DFT results

formula & case & theory & remark & result \\
\hline
methyl-terminated amorphous SiO2 with residual OH (2.8 Si-CH3 and 1.4 OH per nm²), a model of SiOCH & tetraisopropoxohafnium adsorbed, 1.45 nm² surface unit cell, gas-phase pressure of 10 Pa & transition-state theory on rev-vdW-DF2//r2SCAN+rVV10 & not checked against measurements; one patch of a glass that a learned potential made; the slab may have a lower form & log10 θ_eq of the intact molecule at 250 °C, neglecting reactions -7.7 \\
clean (110) facet of W & Mo(CO)6 adsorbed on a full inhibitor layer of trichloro(propyl)silane (bound by Si(nPr)Cl3 → SiC3H7* + 3 Cl*; 1.3 per nm²), less one molecule per cell,, 1.48 nm² surface unit cell, gas-phase pressure of 10 Pa & transition-state theory on r2SCAN+rVV10 & not checked against measurements; the adsorbed molecule has taken so much charge that it has all but reacted; with estimated vibrations & log10 θ_eq of the intact molecule at 250 °C, neglecting reactions 0.0 \\
clean CoSi2(111) terminated by a Si-Co-Si trilayer & butanethiol adsorbed, 1.10 nm² surface unit cell, gas-phase pressure of 10 Pa & transition-state theory on optB88-vdW//r2SCAN+rVV10 & not checked against measurements & log10 θ_eq of the intact molecule at 250 °C, neglecting reactions -3.8 \\
clean (0001) facet of Ru & HfCl4 adsorbed on a full inhibitor layer of (dimethylamino)trimethylsilane (bound by SiMe3(NMe2) → SiC5H14N* + ½ H2; 1.9 per nm²), less one molecule per cell,, 1.57 nm² surface unit cell, gas-phase pressure of 10 Pa & transition-state theory on rev-vdW-DF2//r2SCAN+rVV10 & not checked against measurements; with estimated vibrations & log10 θ_eq of the intact molecule at 250 °C, neglecting reactions 0.0 \\
Cu2O(100) with 5.6 bridging OH per nm² (a model of copper's native oxide) & tetrakis(dimethylamido)zirconium adsorbed, 1.43 nm² cell, gas at 10 Pa & transition-state theory on rev-vdW-DF2//r2SCAN+rVV10 & not checked against measurements; includes a rearrangement of the surface & log10 θ_eq of the intact molecule at 250 °C, neglecting reactions -8.9 \\
bare C54-TiSi2(001) & MoO2Cl2 adsorbed on a full inhibitor layer of ethanol (bound by EtOH → C2H5O* + H*; 5.1 per nm²), 1.57 nm² cell, gas at 10 Pa & transition-state theory on r2SCAN+rVV10 & not checked against measurements; it binds more strongly between the inhibitors; rates may be too high at low temperature; the slab has a lower form; with estimated vibrations & log10 θ_eq of the intact molecule at 400 °C, neglecting reactions -9.2 \\
amorphous HfO2 with 6.7×10¹⁴ OH/cm² & methoxo(methyl)bis(methylcyclopentadienyl)hafnium adsorbed on a full inhibitor layer of butanethiol (bound by BuSH + OH* → C4H9S* + H2O; 3.3 per nm²), less one molecule per cell,, 1.19 nm² surface unit cell, gas-phase pressure of 10 Pa & transition-state theory on r2SCAN+rVV10 & not checked against measurements; one patch of a glass that a learned potential made; with estimated vibrations & log10 θ_eq of the intact molecule at 250 °C, neglecting reactions -7.0 \\
TiN(100) (clean surface) & tricarbonyl(trimethylenemethane)ruthenium adsorbed on a full inhibitor layer of ethanol (bound by EtOH → C2H5O* + ½ H2; 6.7 per nm²), 1.78 nm² surface unit cell, gas-phase pressure of 10 Pa & transition-state theory on r2SCAN+rVV10 & not checked against measurements; its electronic state is in doubt; with estimated vibrations & log10 θ_eq of the intact molecule at 250 °C, neglecting reactions -10.5 \\